Calculated properties

We ran r2SCAN on BaTiGe3O9 (space group P-6c2) and found that its electronic permittivity is 3.42, its lowest optical vibration at Γ is 57 cm⁻¹, its highest vibration at Γ, with the longitudinal shift is 934 cm⁻¹ and its mean frequency of the polar vibrations is 121 cm⁻¹.
We ran r2SCAN+rVV10 on TeBr$_2$Cl$_2$ (space group P2/c) and found that its magnetic moment is 0.00 μB per atom.
We ran r2SCAN on K5Mo4O14F (space group C2/c) and found that its density is 3.43 g/cm³, its energy above competing phases is 2 meV/atom and its cohesive energy is 5.12 eV/atom.
When CaLiCl$_3$ (space group R3c) is calculated with r2SCAN, the magnetic moment is 0.00 μB per atom.
When Li2IrSn (space group F-43m) is calculated with r2SCAN with spin-orbit coupling, the mean spin splitting at the Fermi level in r2SCAN is 176 meV.
We ran r2SCAN+rVV10 on InBiBa$_2$S$_5$ (space group Cmc2$_1$) and found that its density is 5.15 g/cm³, its energy above competing phases is -21 meV/atom and its cohesive energy is 4.30 eV/atom. In the lab, it shows a density of 5.118 g/cm³ (single crystal, 293 K, X-ray density, single-crystal X-ray diffraction).
When AlPdMgLi (space group F$\bar{4}$3m) is calculated with phonons alone in r2SCAN, at 300 K, the mean free path of electrons at 300 K in r2SCAN is 16.7 nm.
When ReTc (space group Pmma) is calculated with PBEsol with the coupling to phonons, the Sommerfeld coefficient γ is 7.22 mJ/(mol K²).